Simulation summary

a-InGaZnO (In:Ga:Zn = 10:1:1), O atom (bonded to 3 In and 1 Zn; 3.64 Å from the defect) at an O vacancy (charge +2; the missing O was bonded to 3 In; nearest metals In at 1.8 Å, In at 2.4 Å, In at 2.5 Å, In at 3.2 Å and In at 3.3 Å) / DFT (r2SCAN) (remark: such values missed their lab check; a learned potential made the glass) / quadrupole coupling C_Q of ¹⁷O 3.36 MHz / field-gradient asymmetry η 0.64
a-InGaZnO (In:Ga:Zn = 3:1:1), O atom (bonded to 4 In at 2.12 to 2.32 Å), melt-quench model no. 6, without defects / r2SCAN with semicore states (remark: such values missed their lab check; a learned potential made the glass) / quadrupole coupling C_Q of ¹⁷O -3.10 MHz
amorphous In-Ga oxide (In:Ga = 2:1), O atom (bonded to 1 In and 2 Ga; 2.95 Å from the defect) at an O vacancy holding two H (charge +2; as one H on metal and a hydroxyl; the missing O was bonded to 1 In and 2 Ga; nearest metals Ga at 1.8 Å, Ga at 2.0 Å, In at 2.6 Å, In at 3.3 Å and In at 3.3 Å) / HSE06 on r2SCAN geometries (remark: such values missed their lab check; a learned potential made the glass; includes a lasting rearrangement of the glass) / quadrupole coupling C_Q of ¹⁷O 5.32 MHz
amorphous In2O3, O atom (bonded to 4 In; to 3 In without the defect; 3.31 Å from the defect) at interstitial H (charge -1; as a hydroxyl; nearest metals In at 2.3 Å, In at 2.6 Å, In at 2.7 Å, In at 2.9 Å and In at 3.0 Å) / DFT (r2SCAN) (remark: such values missed their lab check; a learned potential made the glass; metals trap two of the electrons, and in HSE06 such forms are almost never as stable as charge +1; includes a lasting rearrangement of the glass; the sign means little, as η is near 1) / quadrupole coupling C_Q of ¹⁷O 2.87 MHz / field-gradient asymmetry η 1
amorphous In-Zn-O with In:Zn = 2:1, O atom (bonded to 3 In and 1 Zn; 2.69 Å from the defect) at interstitial H (charge -1; as H on metal; nearest metals Zn at 1.6 Å, Zn at 2.4 Å, In at 2.7 Å, In at 3.3 Å and In at 3.4 Å) / HSE06 on r2SCAN geometries (remark: such values missed their lab check; a learned potential made the glass; usually not the lowest form at this charge) / quadrupole coupling C_Q of ¹⁷O -1.85 MHz
amorphous Ga-Zn-O with Ga:Zn = 5:1, O atom (bonded to 3 Ga; 2.83 Å from the defect) (the higher in coupling of 2 such) at an O vacancy holding one H (charge -1; as H on metal; the missing O was bonded to 2 Ga and 1 Zn; nearest metals Ga at 1.6 Å, Ga at 1.6 Å, Zn at 2.3 Å, Ga at 2.9 Å and Ga at 3.1 Å) / HSE06 on r2SCAN geometries (remark: such values missed their lab check; a learned potential made the glass; metals trap two of the electrons) / quadrupole coupling C_Q of ¹⁷O 6.18 MHz
amorphous In-Ga-O with In:Ga = 1:2, O atom (bonded to 1 In and 2 Ga; 2.89 Å from the defect) at interstitial H (charge -1; as a hydroxyl; nearest metals Ga at 2.5 Å, In at 2.6 Å, Ga at 2.8 Å, In at 2.9 Å and Ga at 2.9 Å) / DFT (r2SCAN) (remark: such values missed their lab check; a learned potential made the glass; metals trap two of the electrons, and in HSE06 such forms are almost never as stable as charge +1; includes a lasting rearrangement of the glass) / quadrupole coupling C_Q of ¹⁷O 5.29 MHz / field-gradient asymmetry η 0.60
a-InGaZnO (In:Ga:Zn = 2:3:1), O atom (bonded to 2 Ga and 1 Zn; 2.47 Å from the defect) at interstitial H (charge -1; as a hydroxyl; nearest metals Ga at 2.5 Å, In at 2.7 Å, Ga at 2.9 Å, In at 2.9 Å and Ga at 3.1 Å) / HSE06 on r2SCAN geometries (remark: such values missed their lab check; a learned potential made the glass; metals trap two of the electrons, and in HSE06 such forms are almost never as stable as charge +1) / quadrupole coupling C_Q of ¹⁷O 5.00 MHz
amorphous Ga-Zn-O with Ga:Zn = 1:1, O atom (bonded to 1 Ga and 3 Zn; 3.44 Å from the defect) at interstitial H (charge -1; as a hydroxyl; nearest metals Zn at 2.4 Å, Ga at 2.5 Å, Ga at 2.6 Å, Zn at 2.7 Å and Ga at 3.0 Å) / LAK on r2SCAN geometries (remark: such values missed their lab check; a learned potential made the glass; metals trap two of the electrons; includes a lasting rearrangement of the glass) / quadrupole coupling C_Q of ¹⁷O -3.19 MHz
a-InGaZnO (In:Ga:Zn = 1:4:1), O atom (bonded to 1 In, 1 Ga and 1 Zn; 3.74 Å from the defect) at an O vacancy with one H 2.6 Å away (charge -1; as H on metal; the missing O was bonded to 1 In and 2 Ga; the metals nearest to the vacant site are Ga at 1.4 Å, In at 1.9 Å, Ga at 2.1 Å, Zn at 3.1 Å and Ga at 3.4 Å) / LAK on r2SCAN geometries (remark: such values missed their lab check; a learned potential made the glass; metals trap two of the electrons, and in HSE06 such forms are almost never as stable as charge +1) / quadrupole coupling C_Q of ¹⁷O 5.28 MHz
amorphous In-Zn-O with In:Zn = 1:2, O atom (bonded to 1 In and 3 Zn at 1.91 to 2.35 Å), melt-quench model no. 4, without defects / LAK on r2SCAN geometries (remark: such values missed their lab check; a learned potential made the glass) / quadrupole coupling C_Q of ¹⁷O 4.60 MHz
amorphous Ga-Zn-O with Ga:Zn = 1:5, O atom (bonded to 1 Ga and 3 Zn; to 1 Ga and 2 Zn without the defect; 3.03 Å from the defect) at an O vacancy with one H 2.5 Å away (charge -1; as H on metal; the missing O was bonded to 1 Ga and 3 Zn; the metals nearest to the vacant site are Ga at 1.6 Å, Zn at 1.6 Å, Zn at 1.7 Å, Zn at 2.5 Å and Ga at 3.2 Å) / HSE06 on r2SCAN geometries (remark: such values missed their lab check; a learned potential made the glass; metals trap two of the electrons, and in HSE06 such forms are almost never as stable as charge +1) / quadrupole coupling C_Q of ¹⁷O 3.27 MHz
amorphous In-Ga-O with In:Ga = 1:1, O atom (neighbours Ga at 1.84 Å (which has 4 O), Ga at 1.86 Å (4 O), In at 2.16 Å (5 O); 3.61 Å from the defect) at an O vacancy (charge +2; the missing O was bonded to 1 In and 2 Ga; nearest metals Ga at 1.8 Å, In at 1.9 Å, Ga at 2.9 Å, Ga at 3.2 Å and In at 3.7 Å) / HSE06 on r2SCAN geometries (remark: such values missed their lab check; a learned potential made the glass; the sign means little, as η is near 1) / quadrupole coupling C_Q of ¹⁷O 5.38 MHz / field-gradient asymmetry η 0.84
amorphous In-Ga-Zn oxide (In:Ga:Zn = 2:1:1), O atom (bonded to 2 Ga and 2 Zn at 1.87 to 2.31 Å), defect-free, quenched sample 8 / LAK on r2SCAN geometries (remark: such values missed their lab check; a learned potential made the glass) / quadrupole coupling C_Q of ¹⁷O -2.86 MHz
amorphous In-Zn oxide (In:Zn = 5:1), O atom (bonded to 4 In; 3.61 Å from the defect) at interstitial H (charge +1; as a hydroxyl; nearest metals In at 2.6 Å, In at 2.7 Å, In at 2.8 Å, In at 2.9 Å and In at 3.1 Å) / DFT (r2SCAN) (remark: such values missed their lab check; a learned potential made the glass) / quadrupole coupling C_Q of ¹⁷O -2.23 MHz / field-gradient asymmetry η 0.89
amorphous In-Zn-O with In:Zn = 1:1, O atom (bonded to 2 In and 2 Zn at 1.96 to 2.23 Å), melt-quench model no. 6, without defects / LAK on r2SCAN geometries (remark: such values missed their lab check; a learned potential made the glass; the sign means little, as η is near 1) / quadrupole coupling C_Q of ¹⁷O 1.61 MHz